Computed values

| formula | space group | case | method | remark | result |
|---|---|---|---|---|---|
| gas-phase reaction La(NMe2)3 + H2O → La(NMe2)2(OH) + HNMe2 | - | - | PBE0-D3(BJ) | not checked against measurements | reaction enthalpy at 298 K -66.1 kJ/mol; reaction entropy at 298 K and 1 bar 39 J/(mol K) |
| a free-standing (001) film of 6 cation layers cut from monoclinic (P21/c) ZrO2 | - | with 2 × (O replaced by 2 F) on each face per 27 Å² cell | LDA on r²SCAN+rVV10 geometries | not checked against measurements | surface energy (mean of both faces, relative to the crystal and free HF and H2O at 0 K) -1.0 J/m²; energy relative to the bulk monoclinic (P21/c) phase and free HF and H2O at 0 K -289.9 meV per cation; energy change from the bare film (per O replaced by 2 F, taking up HF and giving off H2O, negative if favorable) -2.411 eV; magnitude of the difference between its faces' vacuum levels 0.00 eV |
| fourth transition state in the aqueous cleavage of the Si-O bond of SiF3-OSi(OH)2F (a cluster model of SiO2) by acid hydrolysis with H3O⁺ | - | 3 further explicit waters, etchant at 1 mol/L, associative path; at this point: Si-O breaks | B3LYP-D4/C-PCM | - | Si-O distance (bond to the leaving group) 2.423 Å; magnitude of the imaginary frequency 35 cm-1 |
| dehydrated surface of amorphous SiO<sub>2</sub> bearing strained, exposed Si centers and 1.4 free OH groups per square nanometer | - | reaction O-H* + Ge2H6 → O-GeH2(GeH3)* + H2, surface cell area 1.45 nm² | optB88-vdW//r²SCAN+rVV10 | r2SCAN+rVV10 missed its lab check on barriers; one patch of a glass that a learned potential made; the slab has a lower form | activation barrier (from the adsorbed state) 1.90 eV; transition-state energy (relative to the separated reactants) 1.22 eV |
| isolated neutral Ga–Ba diatomic system | - | lowest unrestricted SCF solution located | scalar-relativistic r²SCAN | - | net number of unpaired spins (0.7 Å apart) 3; net number of unpaired spins (0.8 Å apart) 3; net number of unpaired spins (0.9 Å apart) 1; net number of unpaired spins (1 Å apart) 1; net number of unpaired spins (1.1 Å apart) 1; net number of unpaired spins (1.2 Å apart) 1 |
| clean Mo(110) surface | - | surface Mo atom (bonded to 10 Mo, and to O of the adsorbate; 0.1 Å above the adsorbate-free surface's top heavy atom; one of 5 alike) beside reacted MeSO3H (split into CH3OS (on Mo), O (on Mo) and OH (on Mo)), surface coverage 0.89 nm⁻² | r²SCAN ΔSCF on r²SCAN+rVV10 geometries | its lab check passed, but had no case like this; other products may be lower | core-level Mo 3d5/2 binding energy (from the Fermi level, calibrated to one measured line) 227.93 eV; core-level Mo 3d5/2 binding-energy shift (relative to the substrate's own line) 0.03 eV; initial-state part of the Mo 3d5/2 shift (relative to the substrate's own line) 0.18 eV; final-state (screening) part of the Mo 3d5/2 shift (relative to the substrate's own line) -0.15 eV |
| (0001) face of beta-Si<sub>3</sub>N<sub>4</sub> bearing 6.0 NH<sub>2</sub> and 6.0 NH species per square nanometre | - | Cl atom (in BClH2N; bonded to B) of the adsorbed product of the step N-BCl2* + NH3 → N-BCl(NH2)* + HCl (earlier: BCl3 binds at N-H and loses Cl as HCl), surface coverage 0.67 nm⁻² | r²SCAN ΔSCF on r²SCAN+rVV10 geometries | not checked against measurements; the product may have lower forms | core-level Cl 2p3/2 binding-energy shift (relative to Cl bonded to B in gaseous BCl3) -3.24 eV; initial-state part of the Cl 2p3/2 shift (relative to Cl bonded to B in gaseous BCl3) -2.26 eV; final-state (screening) part of the Cl 2p3/2 shift (relative to Cl bonded to B in gaseous BCl3) -0.98 eV |
| gaseous cyclo[C(CCH2)CHCHCHCH] | - | - | PBE0-D3(BJ) | - | dipole moment 1.07 D; HOMO energy -6.38 eV; calculated HOMO-LUMO gap 4.61 eV; zero-point energy 269.4 kJ/mol; standard entropy at 298 K 316 J/(mol K) |
| PdAsSe | P2<sub>1</sub>3, no. 198 | r²SCAN geometry | LAK | - | ballistic conductance per area (across the (001) plane) 0.397 ×10¹⁵ S/m²; ballistic conductance per area (across the (110) plane) 0.394 ×10¹⁵ S/m²; ballistic conductance per area (across the (111) plane) 0.407 ×10¹⁵ S/m² |
| gas-phase ion-pair formation e⁻ + SiCl2(NEtMe) → SiCl(NEtMe)⁺ + Cl⁻ + e⁻ | - | - | r²SCAN-D4//ωB97X-D3(BJ) | not checked against measurements | thermochemical threshold energy at 0 K 7.51 eV |
| SiH<sub>3</sub>N(C(CH<sub>3</sub>)(NCH(CH<sub>3</sub>)<sub>2</sub>))(CH(CH<sub>3</sub>)<sub>2</sub>)(ad) on the (100) face of CoSi ending in a mixed Co–Si layer | - | - | r²SCAN+rVV10//rev-vdW-DF2 | the same calculation in rev-vdW-DF2 missed its lab check on binding energies; some starts fell apart, so it may be short-lived; the slab's lower magnetic state isn't used | harmonic free energy of adsorption at 10 Pa (200 °C) -1.27 eV; harmonic free energy of adsorption at 10 Pa (300 °C) -0.94 eV; harmonic free energy of adsorption at 10 Pa (400 °C) -0.62 eV |
| the gas-phase ion-pair formation e⁻ + ZrCpH → ZrH⁺ + Cp⁻ + e⁻ | - | - | r²SCAN-D4//ωB97X-D3(BJ) | not checked against measurements | thermochemical threshold energy at 0 K 9.57 eV |